DFT results

compound, theory, energy from the start [eV]
"Si: the Si(001) surface with 3 Al and 1 O added, structure f76411", PBEsol, 0.09